reaction Rh(acac)(CO)2(g) + 2 O3(g) → Rh(s) + 3 CO2(g) + 4 CO(g) + 7/2 H2(g), acac: acetylacetonate / r2SCAN+rVV10//rev-vdW-DF2 (remark: this method missed its lab check, putting depositions too far uphill) / electronic energy change of the reaction, ΔE: -10.23 eV / ΔG at 200 °C with each gas at 1 bar: -15.88 eV / ΔG at 300 °C with each gas at 1 bar: -16.88 eV / ΔG at 400 °C with each gas at 1 bar: -17.88 eV
a Ga vacancy with added 3 H near the interface of amorphous Al2O3 on β-Ga2O3(-201), 2.3 Å into the β-Ga2O3 from interface 1 / HISS (remark: one site in one model; shallow levels aren't counted) / stable charge across the gap of β-Ga2O3: 0.00 e
intermediate of the gas-phase ligand exchange Hf(N(CH3)2)3Cp + AlH3 → HfH(N(CH3)2)3 + AlH2Cp, spin singlet, original and newly formed bonds coexisting / ωB97M-V//ωB97X-D3(BJ) (remark: not checked against measurements) / relative enthalpy at 298 K (vs. separated reactants): -22.1 kJ/mol
the reaction Co(CO)3(NO)* → Co(CO)2(NO)* + CO* on Al/Co-terminated CoAl(110) precovered with 4.4 CO per nm², 0.91 nm² cell / RPBE//rev-vdW-DF2 (remark: no saddle was found on the path; the top lies below the separated reactants or products) / energy of the highest point on the proposed path relative to the adsorbed reactant: -0.10 eV / E_max of the proposed path vs. gas-phase reactant: -0.63 eV / change in energy of the proposed path's highest point on going from the clean to the covered surface, both measured from the gas: 0.46 eV
tetragonal dititanium nitride (Ti2N) (P42/mnm), vacancy-mediated Zn diffusion, Ti-substitutional, in a pair with V_Ti, rich limits at Δμ_i = 0 or zero vacancy formation energy, whichever is reached first, without other compounds / r2SCAN (remark: this method missed its lab check; diffusion in real samples may be far faster) / Q with thermal equilibrium vacancies (Ti-rich limit): 5.82 eV / Q with thermal equilibrium vacancies (N-rich limit): 3.62 eV
orthorhombic ordered Mg0.5Zn0.5O (Pmc21), Nb_Zn, chemically ordered alloy / DD-RSH-CAM / shortest Nb–O bond length, q = +3: 1.84 Å / distance of the Nb atom from the lattice site, charge +3: 0.08 Å / shortest Nb–O bond length, q = +2: 1.90 Å / distance of the Nb atom from the lattice site, charge +2: 0.23 Å / shortest Nb–O bond length, q = +1: 2.02 Å / distance of the Nb atom from the lattice site, charge +1: 0.27 Å
N on O's site near the interface of amorphous HfO2 on amorphous In3GaZn2O8, 6.4 Å into the amorphous In3GaZn2O8 from interface 1, at a site bonded to 1 Ga + 2 In + 1 Zn / HSE06 (remark: one site in one model) / net spin polarization N↑ − N↓ in charge state -1: 0.00 μB / shortest bond distance from the N atom, to a neighbouring Ga, charge state -1: 1.834 Å / intrinsic atomic orbital charge, N atom, q = -1: -1.11 e
bimolecular gas-phase exchange RhHCl2 + AlH3 → RhH2Cl + AlH2Cl / PW6B95-D3(BJ)//ωB97X-D3(BJ) (remark: not checked against measurements) / ΔH_r(T = 298 K): -130.4 kJ/mol
cubic gallium antimonide (GaSb) (F-43m), uniaxial strain ε_zz, z ⊥ (100), ε_xx = ε_yy = ε_xy = 0 / r2SCAN / Ga-Sb bond length (most elongated bond of this type) under a tensile strain of 0%: 2.657 Å / Ga-Sb bond length (most elongated bond of this type) under a tensile strain of 1.2%: 2.667 Å / Ga-Sb bond length (most elongated bond of this type) under a tensile strain of 3%: 2.683 Å / Ga-Sb bond length (most elongated bond of this type) under a tensile strain of 6%: 2.711 Å / Ga-Sb bond length (most elongated bond of this type) under a tensile strain of 9%: 2.739 Å / Ga-Sb bond length (most elongated bond of this type) under a tensile strain of 12%: 2.767 Å
H-passivated Ge(100)-(2×1), each dimer atom bonded to one H, reaction Ge-H* + GaMe3 → Ge-GaMe2* + CH4 (ligand exchange on a hydrogen-ended surface), surface supercell of 1.28 nm² / ωB97M-V//r2SCAN+rVV10 with a CCSD(T) cluster correction (remark: not checked against measurements) / activation barrier from the adsorbed state: 1.14 eV / energy of the transition state above the separated reactants: 0.56 eV / backward barrier from the adsorbed products: 1.86 eV / maximum uphill energy along the full pathway through desorption, from any state to any later one: 1.14 eV
Si(NHSiH3)2(NH2)-NH2 + NH4⁺/HF2⁻ reaction in water (Si–N cleavage, silicon nitride cluster model), 3 additional explicit water molecules, 1 M preassociated etchant, associative pathway / LC-ωPBE-D3(BJ)/SMD//B3LYP-D4 (remark: this method missed its lab check) / Gibbs free energy of the reactant complex relative to the separated reactants at 25 °C: 9.7 kJ/mol / free energy of the Si–F bond-forming transition state TS1 relative to the isolated reactants at 25 °C: 22.1 kJ/mol / Gibbs free energy of the intermediate (adduct) relative to the separated reactants at 25 °C: -35.8 kJ/mol / G(TS2) − G(separated reactants) for the Si–N bond-breaking step at 25 °C: -8.0 kJ/mol / relative Gibbs energy of the post-reaction complex (25 °C, separated reactants as zero): -67.0 kJ/mol
H interstitial in amorphous Sn-Zn-O (Sn:Zn = 1:2), mean over sites, Fermi level at the conduction band minimum, against ½H2 / r2SCAN (remark: a learned potential made the glass; not checked against measurements) / formation energy in charge state +1: -0.89 eV
cubic purple gold (AuAl2) (Fm-3m), vanadium dopant on an Au site / optB86b-vdW on r2SCAN geometries (remark: not checked against measurements) / V impurity formation energy, referenced to bulk V and bulk Au: 3.36 eV
bixbyite In2O3 (Ia-3), Mg on In's site next to a vacancy of In, on the In site with 6 O neighbours at a mean 2.18 Å and the In site with 6 O neighbours at a mean 2.19 Å, net spin 0 μB at charge -2 and 1 μB at charge -3, in a metastable form at charge -2 / DD-r2SCAN (remark: one charge is never the lowest (negative U); a lower electronic state was found; the pair isn't bound at some charges; from an extrapolated curve; such values missed their lab check) / relaxation energy in charge state -3, from the equilibrium geometry of charge state -2: 4.37 eV
O interstitial in amorphous Ga-Zn-O (Ga:Zn = 5:1) / HSE06 (relaxed in HSE06) (remark: a learned potential made the glass; not checked against measurements, and a related check on crystals missed) / site-to-site variation (standard deviation) of the 0/-2 defect level: 0.17 eV / site-to-site variation (standard deviation) of the 0/-1 defect level: 0.34 eV / site-to-site variation (standard deviation) of the -1/-2 defect level: 0.18 eV / RMS deviation of E(0/-2) − E_V from its site average: 0.17 eV / RMS deviation of E(0/-1) − E_V from its site average: 0.34 eV / RMS deviation of E(-1/-2) − E_V from its site average: 0.19 eV
bimolecular gas-phase exchange Ti(C2H5)Cl3 + Zn(C2H5)2 → Ti(C2H5)2Cl2 + Zn(C2H5)Cl / PW6B95-D3(BJ)//ωB97X-D3(BJ) (remark: not checked against measurements; the saddle lies below the separated products; a lower saddle may exist) / ΔH‡(298 K) relative to separated reactants on the singlet surface: -6.0 kJ/mol
adsorbate-free (100) surface of Si0.5Ge0.5 with p(2×2)-ordered tilted dimers, Si atom (bonded to 3 C and N) of intact adsorbed SiMe3(NMe2), surface coverage 0.82 nm⁻² / HSE06 ΔSCF on r2SCAN+rVV10 geometries (remark: its lab check passed, but had no case like this; one random arrangement of the alloy) / Si 2p3/2 binding energy (referenced to the vacuum level of the adsorbate-free surface, calibrated to one measured line): 106.60 eV / Si 2p3/2 binding energy shift relative to the substrate peak: 2.37 eV
otherwise clean GaP(110), reaction PH3(g) + CH3* → PH2* + CH4(g) (exchange with a surface group; the molecule's H atom bonds to the surface group's C atom, and the rest of the molecule stays on the surface) at a surface Ga atom, a neighbouring P bears H, 1.25 nm² cell / r2SCAN+rVV10 (remark: its k-points omit Γ, so the gap may be too wide) / top of the slab's occupied states referenced to vacuum before the step: -5.62 eV / slab LUMO energy relative to vacuum before the reaction step: -3.71 eV / E_HOMO (slab, vs. vacuum, after reaction, any gas product removed): -5.72 eV
tetragonal tantalum phosphide (TaP) (I41md), (100)-oriented surface, NbAs-type structure, 16.6 Å slab, relaxed in the 1×1 cell, a cut that shares one atomic plane's atoms between the two sides, with Ta and P outermost on both sides, on one of the slab's two faces, for the Ta atom 0.85 Å below the outermost atom / r2SCAN (remark: r2SCAN probably overstates the clean faces' magnetism; the clean faces are a reconstruction, which may need heat to form) / out-of-plane displacement Δz from the bulk site (positive outward): -1.04 Å / in-plane displacement from the bulk position: 1.40 Å / Bader effective charge Q: 1.00 e / nearest Ta–P separation: 2.492 Å
bare InAs(110), etch step CHF3(g) → CHF2 (on 1 As) + F (on 1 In) (CHF3 breaking its C-F bond), 1.57 nm² cell / r2SCAN+rVV10 (remark: not checked against measurements) / adsorption energy E_ads before reaction (negative = exothermic): -0.32 eV / reaction energy from separated reactants to product: -0.47 eV
aqueous-phase [VF2(OH)(H2O)3], octahedral coordination, spin triplet / ωB97M-V/SMD//B3LYP-D4 with no outer waters / highest occupied MO energy: -8.843 eV / LUMO level (possibly a diffuse orbital): 0.576 eV / ΔE_solv (continuum model): -164.3 kJ/mol / dipole magnitude: 9.50 D
a Se vacancy with added 2 F near the interface of amorphous Al2O3 on monolayer WSe2, 1.6 Å into the monolayer WSe2 from interface 1 / HSE06+D3(BJ) (remark: one site in one model; the passivant doesn't stay bonded at the defect; not checked against measurements) / binding energy (positive if bound) relative to 2 separate atoms of interstitial F 0.1 Å into the amorphous Al2O3 (Fermi level at the CBM of monolayer WSe2): -0.64 eV
gaseous SiMe3(acac), name: (acetylacetonato)trimethylsilane / G0W0@ωB97X-D3(BJ)//ωB97X-D3(BJ) / BE of occupied level 7 (levels counted from the highest, degeneracies grouped): 13.2 eV / BE of occupied level 8 (levels counted from the highest, degeneracies grouped): 13.7 eV / BE of occupied level 9 (levels counted from the highest, degeneracies grouped): 14.0 eV / BE of occupied level 10 (levels counted from the highest, degeneracies grouped): 14.3 eV / BE of occupied level 11 (levels counted from the highest, degeneracies grouped): 14.3 eV / BE of occupied level 12 (levels counted from the highest, degeneracies grouped): 14.5 eV
CH2C(CH2)NH2(a) → CH2C(CH2)NH(a) + H(a) on the Al-terminated (100) face of NiAl / r2SCAN+rVV10//rev-vdW-DF2 (remark: the same calculation in rev-vdW-DF2 missed its lab check) / forward activation barrier from the adsorbed reactant: 0.92 eV